Computed values

* polar orthorhombic (Pca21) Hf0.5Zr0.5O2 with Ba on 3.12% of the cation sites and compensating vacancies on 1.56% of the O sites, (001) epitaxial film, -2% biaxial strain, alloy modeled by one Zr16Hf15BaO63 SQS: r2SCAN+rVV10 average Z*_Born(Ba) 2.88 e, average Z*_Born(Hf) 5.24 e, average Z*_Born(Zr) 5.31 e, average Z*_Born(O) -2.64 e
* HfO2 with the monoclinic P21/c structure, Ba acceptors on 3.12% of the cation sublattice, O-site vacancies (1.56%) providing charge compensation, lattice-matched to the polar phase's (001) plane under 0% biaxial strain, own minimum-energy orientation, cation disorder from a single Hf31BaO63 SQS: r2SCAN+rVV10 average Z*_Born(Ba) 2.89 e, average Z*_Born(Hf) 5.12 e, average Z*_Born(O) -2.57 e
* polar orthorhombic (Pca21) ZrO2 with Ba on 3.12% of the cation sites and compensating vacancies on 1.56% of the O sites, (001) epitaxial film, +1% biaxial strain, alloy modeled by one Zr31BaO63 SQS: r2SCAN+rVV10 average Z*_Born(Ba) 2.85 e, average Z*_Born(Zr) 5.35 e, average Z*_Born(O) -2.68 e